Simulation summary

crystal, symmetry, system, method, remark, result
low-density a-InGaZnO4 (ρ = 4.75 g/cm³), -, "Ga atom (bonded to 4 O at 1.82 to 1.85 Å), melt-quench model no. 2, without defects", r2SCAN with semicore states, such values missed their lab check; a learned potential made the glass, quadrupole coupling C_Q of ⁷¹Ga 11.2 MHz
"GaAs(110), with one OH on each top Ga and one H on each top As", -, "etch step *Ga + *OH + HF(g) + HF(g) → *Ga-F + HF(g) + H2O(g) (HF turning OH into H2O, with a second HF as the proton's relay), A = 1.35 nm² per surface cell", rev-vdW-DF2//r2SCAN+rVV10, "not checked against measurements; the surface is metastable, as it has a lower form", "co-adsorption energy of both molecules before reaction (negative if bound) -1.40 eV; reaction energy (from the separated reactants to the separated products) -0.38 eV; reaction energy (from the separated reactants to the adsorbed products, before desorption) -1.44 eV; desorption energy of both gaseous products 1.06 eV"
splitting of chemisorbed CH3NCH2 into adsorbed CH3NCH and a hydrogen adatom on Si-terminated NbSi2(10-12), -, -, rev-vdW-DF2, this method missed its lab check, activation barrier from the adsorbed reactant 0.61 eV; energy of the transition state relative to the gas-phase reactant -1.23 eV
the gas-phase reaction ScMe3 + H2O → ScMe2(OH) + CH4, -, -, ωB97M-V//PBE0-D3(BJ), not checked against measurements; the reactants first form a complex; the barrier from the reactants' complex may be much higher, "activation enthalpy at 298 K (one step, from separated reactants) -90.4 kJ/mol; Gibbs energy of activation at 298 K and 1 bar (one step, from separated reactants) -44 kJ/mol; Gibbs energy of activation at 500 K and 1 bar (one step, from separated reactants) -12 kJ/mol; Gibbs energy of activation at 700 K and 1 bar (one step, from separated reactants) 19 kJ/mol"
the gas-phase dissociative ionization e⁻ + AlH2(CF3) → AlH2 + CF3⁺ + 2 e⁻, -, -, PBE0-D3(BJ)//ωB97X-D3(BJ), not checked against measurements, thermochemical threshold energy at 0 K 12.24 eV
4-layer MoSe2 with AbA CaC AcA CaC stacking, -, "stacking order: bottom → top, anions: uppercase", rev-vdW-DF2, not checked against measurements, spacing between the facing atomic planes of layers 1 and 2 (from the bottom) 3.156 Å; spacing between the facing atomic planes of layers 2 and 3 (from the bottom) 3.165 Å; spacing between the facing atomic planes of layers 3 and 4 (from the bottom) 3.163 Å
RP Sr3Hf2O7, -, "stress-free, space group Cmc21", r2SCAN+rVV10, not checked against measurements, effective coordination number of Hf 6; largest displacement of Hf from its ideal site 0.07 Å; largest displacement of O from its ideal site 0.41 Å
lone K atom on free-standing graphene with a triangular tetravacancy (central C and its three neighbours missing) singly H-terminated at its 6 rim sites, -, at its adsorption site, r2SCAN+rVV10, this method missed its lab check, distance from the sheet's mid-plane 2.43 Å
fluorite-type PtGa2, Fm-3m, "single-crystalline, specularity parameter p = 0, average over crystal orientations", RPBE + a Boltzmann size-effect model, not checked against measurements; its bulk resistivity comes from a calculation that missed its lab check, thin-film resistivity at 295 K (5 nm thick) 21.8 μΩ cm; thin-film resistivity at 295 K (10 nm thick) 17.7 μΩ cm; thin-film resistivity at 295 K (20 nm thick) 15.6 μΩ cm; thin-film resistivity at 295 K (50 nm thick) 14.4 μΩ cm
Zn impurity at the (11-24) symmetric tilt boundary with [1-100] tilt axis in hexagonal close-packed Ru, -, one segregated atom for every 0.65 nm² of boundary, RPBE, only its sign in r2SCAN was checked against measurements, Rice-Wang change in the work of separation per solute atom (negative if embrittling) (solute at its most stable site on either fracture surface) -1.16 eV
"(Ga, Gd)-codoped w-AlN with Ga on 12.5% and Gd on 12.5% of cation sites", -, "unstressed single-domain crystal, disorder represented by a single Al36Ga6Gd6N48 quasirandom cell", r2SCAN+rVV10, not checked against measurements, "piezoelectric constant e33 1.51 C/m²; piezoelectric constant e31 -0.61 C/m²; piezoelectric constant e15 -0.40 C/m²; piezoelectric constant e31,f of a clamped film -1.17 C/m²"
sapphire (Al2O3), -, "C–F complex (CAl–FO), charge state +2, C1 symmetry", PBEsol at r2SCAN's lattice, -, mean distance from C to 3 O neighbours (for the defect's C) 1.303 Å; mean distance from F to 2 Al neighbours (for the defect's F) 1.865 Å
short-circuited Ru(0001)/Hf0.5Zr0.5O2(111)/Ru(0001) capacitor with a polar Pca2_1 film, -, "abrupt monodomain MFM stack, ordered alloy of 6 cation layers, hcp Ru strained to the ferroelectric, 1/2 additional H per terminal cation at the top electrode, P taken relative to cubic fluorite and pointing toward that electrode", RPBE on r2SCAN+rVV10 geometries, not checked against measurements, out-of-plane electric field in the film (negative if it opposes the polarization) 0.6 MV/cm
C on O's site with added F near the interface of amorphous Al2O3 on amorphous InGaZnO4, -, 2.8 Å into the amorphous InGaZnO4 from interface 1, HISS, one site in one model; shallow levels aren't counted; includes a wider rearrangement of the stack, stable charge with the Fermi level at the VBM of amorphous InGaZnO4 4 e; stable charge with the Fermi level at the CBM of amorphous InGaZnO4 3 e
oxygen adatom on bromine-precovered molybdenum (110) (6.2 × 10¹⁴ Br atoms/cm²), -, lateral cell area: 1.12 nm², rev-vdW-DF2, -, shortest bond from adsorbate O to surface Mo 2.05 Å
otherwise clean Al0.25Ga0.75N(10-10) surface, -, "reaction Mg(C5H5)2(g) + NH2* → NH(MgC5H5)* + C5H6(g) (exchange with a surface group; the two bonds swap partners) at a surface Ga atom, co-adsorbed H on an adjacent N, slab supercell with 1.29 nm² surface area per side", RPBE//r2SCAN+rVV10, not checked against measurements; one random arrangement of the alloy, "reaction energy (from the separated reactants to the separated products) -0.94 eV; reaction energy (from the separated reactants to the adsorbed products, before desorption) -0.70 eV; desorption energy of the gaseous product -0.24 eV"
one N atom replacing one O atom in amorphous In-Ga oxide (In:Ga atomic ratio 2:1), -, "5-site average, defect anion coordination 2 In + 2 Ga, EF = EC, chemical potentials from ½N2 and ½O2", HSE06, "a learned potential made the glass; not checked against measurements, and a related check on crystals missed", formation energy (charge -1) 4.06 eV
"hydroxylated monoclinic HfO2(-111), with 2.3 terminal OH and 2.3 bridging OH per nm²", -, "band of the antisymmetric Hf-O stretch of O bonded to two Hf (mixed with the skeletal bend at Hf bonded to seven O; one mode per cell) at the reacting site after the step O-H* + Hf(OMe)4 → O-Hf(OMe)3* + MeOH, 1.3 nm² cell", r2SCAN+rVV10, such values missed their lab check in r2SCAN+rVV10; the product may have lower forms, harmonic wavenumber 700 cm-1
wurtzite AlN with Ca on 8.33% of the cation sites and Ge on 8.33% of the cation sites, -, "stress-free, one quasi-random Al40Ca4Ge4N48 cell, lowest unconstrained path found for polarization reversal in 48 formula units", r²SCAN, not checked against measurements, switching barrier 76.3 meV per formula unit
cubic SrTiO3, Pm-3m, "cubic perovskite structure, in tension along [100], other stresses relaxed", PBEsol, "in r2SCAN the structure is unstable, or nearly so, even before it's strained", true tensile stress (at 1% tensile strain) 2.85 GPa; true tensile stress (at 2.5% tensile strain) 6.66 GPa; true tensile stress (at 5% tensile strain) 11.8 GPa; true tensile stress (at 7.5% tensile strain) 15.7 GPa; true tensile stress (at 10% tensile strain) 18.7 GPa; true tensile stress (at 12.5% tensile strain) 20.9 GPa
amorphous SiO2 with 4.1 OH per nm², -, "reaction [CHO2]* + Hf(NMe2)4 → NMe2* + [CHO2]Hf(NMe2)3 (Hf(NMe2)4 = tetrakis(dimethylamido)hafnium) at a full inhibitor layer of HCOOH (bound by HCOOH + OH* → CHO2* + H2O; 4.1 per nm²), less one molecule per cell,, 1.45 nm² cell, gas at 10 Pa", transition-state theory on r2SCAN+rVV10, not checked against measurements; a higher saddle may lie on the way; one patch of a glass that a learned potential made; the slab has a lower form; with estimated vibrations, log10 of the prefactor of the reaction from the adsorbed state in s⁻¹ (250 °C) 13.1; log10 of the rate constant of the reaction from the adsorbed state in s⁻¹ (250 °C) 4.4
gas-phase dissociative electron attachment e⁻ + Hf(NMe2)2(OEt) → Hf(NMe2)(OEt) + NMe2⁻, -, -, ωB97M-V//ωB97X-D3(BJ), not checked against measurements, thermochemical threshold energy at 0 K 3.16 eV
N-covered Mo5Si3(110) surface with Si termination (atomic N adlayer), -, lateral cell area: 1.01 nm², harmonic free energies on optB88-vdW//rev-vdW-DF2, "not checked against measurements; rough, and ignores reactions", "equilibrium coverage (400 °C, under 10 Pa of N2) 1.0 per nm²"
pre-reactive complex for gas-phase ligand exchange between BBr3 and SiH3N(CH3)2 to form BBr2N(CH3)2 and SiH3Br, -, total electron spin 0, PBE0-D3(BJ)//ωB97X-D3(BJ), not checked against measurements, enthalpy at 298 K relative to the separated reactants -112.7 kJ/mol